Computed values

At the r2SCAN meta-GGA level, Fe14GaSi in P4/mmm (remark: elastically unstable) shows a mass density of 7.63 g cm⁻³.
At the r2SCAN meta-GGA level, ZnGa8 in I4/mmm shows a mass density of 6.60 g cm⁻³.
According to r2SCAN meta-GGA, LaTiO2N in I212121 has a mass density of 6.29 g cm⁻³.
According to r2SCAN meta-GGA, Zr3Co8In in P3m1 has a mass density of 8.54 g cm⁻³.